Simulation summary

compound & space group & case & theory & remark & result & measured \\
\hline
AlCo$_6$GaSi$_4$ & P6/mmm, #191 & - & HSE06 & - & calculated band gap 0.0 eV & - \\
Cd$_4$Mg$_3$S$_2$Se$_5$ & R3m, #160 & +2.4% biaxial strain in the (11-20) plane & PBEsol & - & energy relative to the unstrained cell 9.006 meV/atom; mean in-plane stress, positive in tension 2.951 GPa & - \\
PNO2F6 & C2/m & -2% biaxial strain in the (001) plane & BLYP+D3(BJ) & - & volume 11 Å³/atom & - \\
Co$_3$CuTi$_2$ & R$\bar{3}$m, #166 & - & PET-OMat-S (machine-learned potential) & - & elastic constant C44 68.87 GPa; Poisson's ratio (Hill average) 0.307; longitudinal speed of sound in a polycrystal 6.069 km/s; transverse speed of sound in a polycrystal 3.200 km/s; elastic Debye temperature 458.1 K & - \\
O$_2$Si & P2$_1$2$_1$2$_1$, #19 & +1% biaxial strain in the (001) plane, other dimensions held & HSE06 & - & calculated band gap 7.4 eV & unstrained O2Si (quartz, P3121): band gap 9.0 eV (approximate) \\
Au2Cu2O3 & I41/amd & - & mBEEF & doubtful & density of states within about 0.4 eV of the Fermi level 0.174 states/eV per atom; largest spin moment on one atom 0.637 μB & - \\
La4Sc2O & I4/mmm & - & r2SCAN+D3(BJ)-ATM & - & density of states within about 0.2 eV of the Fermi level 1.388 states/eV per atom & - \\
Ga$_2$HfZn & P4/mmm, #123 & - & PBEsol & - & lowest optical phonon at the zone centre (negative if imaginary) 116.1 cm⁻¹ & - \\
Sr4CaCu & P4/mmm & - & r2SCAN+D3(BJ) & - & volume 42 Å³/atom & - \\
Pt2Co3In3 & P-62m & - & PBEsol & - & density of states within about 0.2 eV of the Fermi level 0.895 states/eV per atom; spin polarisation near the Fermi level -77.61 %; largest spin moment on one atom 1.267 μB & - \\
BrCl$_5$Cs$_2$Ge & I4mm, #107 & +3% uniaxial strain along [001], other dimensions held & PBEsol & - & calculated band gap 1.8 eV & - \\
HfVNi4 & Pmmn & - & LDA & - & formation energy -0.3 eV/atom & - \\
FK$_3$O$_4$Se & I4/mcm, #140 & - & HSE06 & - & volume 17 Å³/atom & - \\
Cu$_3$La$_4$Rh & Pmm2, #25 & - & r²SCAN & - & elastic Debye temperature 141.3 K & - \\
C$_{18}$H$_{12}$F$_4$ & P$\bar{1}$, #2 & +2% uniaxial strain along [010] & HSE06+D3 & - & longest distance from C to its first shell of neighbours 1.449 Å; mean transverse strain -0.878 % & - \\
CCoLa$_2$Mg & P4/mmm, #123 & at 4 GPa & PBEsol+DMFT & - & largest lasting moment of a d shell in the paramagnet 0.183 μB; largest instantaneous moment of a d shell 1.512 μB; mass enhancement of the quasiparticles 1.173 & - \\